Computed values

r²SCAN gives a V_Se^{×} center in rock-salt PbSe (space group No. 225) a change of the net moment by a vacancy of 0.00 μB. GGA-PBEsol gives a Vac_N^{×} center in V3GeN (space group No. 63) a change of the net moment by a vacancy of 0.00 μB. r²SCAN gives a V_S^{×} center in Cd3BeS4 (space group No. 121) a change of the net moment by a vacancy of 0.00 μB. r²SCAN gives a neutral O vacancy in Sr2CaWO6 (space group P21/c) a change of the net moment by a vacancy of 0.00 μB. r²SCAN gives a V_O^{×} center in tetragonal Ruddlesden–Popper La4Ni3O10 a change of the net moment by a vacancy of -0.22 μB. GGA-PBEsol gives a V_Sn^{×} center in PdSn3 (space group No. 64) a change of the net moment by a vacancy of 0.00 μB. r²SCAN predicts that a V_Be^{×} center in melilite-type La2Be2GeO7 has a change of the net moment by a vacancy of 0.00 μB. r2SCAN+rVV10 gives a V_Ti^{×} center in Th2S3-type Ti2O3 (remark: unsure) a change of the net moment by a vacancy of 0.00 μB. r²SCAN predicts that a neutral Cu vacancy in BaLaCuSe3 (space group Pnma) has a change of the net moment by a vacancy of 0.00 μB. LDA gives a V_Al^{×} center in MAX-phase Cr2AlC a change of the net moment by a vacancy of 0.00 μB. r2SCAN+U gives a neutral O vacancy in La2W19O57 (space group P-1) a change of the net moment by a vacancy of 0.16 μB. r²SCAN predicts that a V_N^{×} center in Ti4TaN4 (space group No. 87) has a change of the net moment by a vacancy of 0.00 μB. r²SCAN gives a neutral O vacancy in Ca6TaO8 (space group Fm-3m) a change of the net moment by a vacancy of 1.67 μB. r2SCAN+rVV10 gives a V_Se^{×} center in ordered CdTe0.8Se0.2 (space group No. 156) a change of the net moment by a vacancy of 0.00 μB. r²SCAN gives a V_N^{×} center in MgTa2N3 (space group No. 193) a change of the net moment by a vacancy of 0.98 μB. r2SCAN+rVV10 gives a V_N^{×} center in Ba3InN (space group No. 12) a change of the net moment by a vacancy of 0.46 μB. HSE06 predicts that a V_O^{×} center in ScGaO3 (space group No. 185) has a change of the net moment by a vacancy of 0.00 μB. r2SCAN+U gives a V_Mn^{×} center in Sr2Mn(PO4)(P2O7) (space group No. 14) a change of the net moment by a vacancy of -7 μB. r²SCAN predicts that a neutral N vacancy in Sc3ZrN4 (space group Cmmm) has a change of the net moment by a vacancy of 0.00 μB. r²SCAN predicts that a V_Ga^{×} center in SrMg2Ga2N4 (space group No. 83) has a change of the net moment by a vacancy of 1 μB. r²SCAN predicts that a V_Fe^{×} center in FePt2 (space group No. 141) has a change of the net moment by a vacancy of -2.82 μB. r2SCAN+rVV10 gives a neutral Te vacancy in Cs2TeSe2 (space group Cmc21) a change of the net moment by a vacancy of 0.00 μB. r²SCAN predicts that a V_Mg^{×} center in Na2MgGeO4 (space group No. 7) has a change of the net moment by a vacancy of 2 μB. r²SCAN gives a neutral N vacancy in Ca5Si2N6 (space group C2/m) a change of the net moment by a vacancy of 1 μB. r2SCAN+rVV10 gives a V_Te^{×} center in MgHg2Te3 (space group No. 9) a change of the net moment by a vacancy of 0.00 μB. r2SCAN+rVV10 predicts that a V_Se^{×} center in ordered MgTe0.25Se0.75 (space group No. 160) has a change of the net moment by a vacancy of 0.00 μB. r2SCAN+rVV10 predicts that a neutral Al vacancy in HgAlSbTe (space group R3m) has a change of the net moment by a vacancy of 0.00 μB. GGA-PBEsol gives a V_C^{×} center in ordered Hf0.75Zr0.25C (space group No. 221) a change of the net moment by a vacancy of 0.00 μB. r2SCAN+rVV10 gives a V_Bi^{×} center in AuBiSb (space group No. 5) a change of the net moment by a vacancy of 0.00 μB. r²SCAN gives a neutral O vacancy in InB3O6 (space group Ibam) a change of the net moment by a vacancy of 0.00 μB. r²SCAN predicts that a V_N^{×} center in BaSiN2 (space group No. 64) has a change of the net moment by a vacancy of 1 μB. r2SCAN+U predicts that a neutral O vacancy in Li2CoTi4O4(AsO4)4 (space group P1) has a change of the net moment by a vacancy of 0.00 μB.